[GGA-PBEsol] SnO2 (tin(IV) oxide) [Fd-3m], (001) surface plane, 6.7 Å thick: theoretical band gap = 1.2 eV; vs measured: bulk SnO2 (P42/mnm): band gap 3.47 eV (298 K)